Calculated properties

- La₃Cu₃Sb₄ in I4̄3d, cubic, conduction electrons: HSE06 + spin-orbit coupling Seebeck coefficient at 900 K (doping 1e+18 per cm³) -134 μV/K, Seebeck coefficient at 900 K (doping 1e+19 per cm³) -221 μV/K, Seebeck coefficient at 900 K (doping 1e+20 per cm³) -152 μV/K
- AgGa₂AsSe₂ in I4̄m2, tetragonal, conduction electrons: HSE06 + spin-orbit coupling Seebeck coefficient at 900 K (doping 1e+18 per cm³) -353 μV/K, Seebeck coefficient at 900 K (doping 1e+19 per cm³) -176 μV/K, Seebeck coefficient at 900 K (doping 1e+20 per cm³) -74 μV/K
- SrTaF₇ in P2₁/m, monoclinic, conduction electrons: r2SCAN + spin-orbit coupling (remark: The electrons are so heavy that they may hop rather than move in bands, which the calculation assumes) Seebeck coefficient at 900 K (doping 1e+18 per cm³) -861 μV/K, Seebeck coefficient at 900 K (doping 1e+19 per cm³) -663 μV/K, Seebeck coefficient at 900 K (doping 1e+20 per cm³) -464 μV/K, Seebeck coefficient at 900 K (doping 1e+21 per cm³) -264 μV/K
- Sn(PF6)F in P1, electrons: HSE06 + spin-orbit coupling Seebeck coefficient at 900 K (doping 1e+18 per cm³) -720 μV/K, Seebeck coefficient at 900 K (doping 1e+19 per cm³) -522 μV/K, Seebeck coefficient at 900 K (doping 1e+20 per cm³) -326 μV/K, Seebeck coefficient at 900 K (doping 1e+21 per cm³) -146 μV/K
- NbPtGa in F-43m, holes: HSE06 + spin-orbit coupling Seebeck coefficient at 900 K (doping 1e+18 per cm³) 564 μV/K, Seebeck coefficient at 900 K (doping 1e+19 per cm³) 481 μV/K, Seebeck coefficient at 900 K (doping 1e+20 per cm³) 295 μV/K, Seebeck coefficient at 900 K (doping 1e+21 per cm³) 136 μV/K
- BaSr₂GaO₄F in I4/mcm, tetragonal, conduction electrons: r2SCAN + spin-orbit coupling Seebeck coefficient at 900 K (doping 1e+18 per cm³) -524 μV/K, Seebeck coefficient at 900 K (doping 1e+19 per cm³) -327 μV/K, Seebeck coefficient at 900 K (doping 1e+20 per cm³) -148 μV/K
- SrAg₂MgF₆ in P2₁/c, monoclinic, conduction electrons: HSE06 + spin-orbit coupling Seebeck coefficient at 900 K (doping 1e+18 per cm³) -552 μV/K, Seebeck coefficient at 900 K (doping 1e+19 per cm³) -355 μV/K, Seebeck coefficient at 900 K (doping 1e+20 per cm³) -170 μV/K
- half-Heusler MgCuSb in F-43m, electrons: r2SCAN + spin-orbit coupling (remark: The undoped crystal's own electrons and holes change the coefficient by 10 μV/K or more up to 10²¹ per cm³ at 300 K, up to 10²¹ at 600 K and up to 10²¹ at 900 K, and the second set's often at heavier doping and lower temperature too. Those values hang on the overlap, and on giving electrons and holes the same relaxation time. r2SCAN can close a real gap. HSE06 gives these bands no gap) Seebeck coefficient at 900 K (doping 1e+18 per cm³) 0 μV/K, Seebeck coefficient at 900 K (doping 1e+19 per cm³) 0 μV/K, Seebeck coefficient at 900 K (doping 1e+20 per cm³) -3 μV/K, Seebeck coefficient at 900 K (doping 1e+21 per cm³) -30 μV/K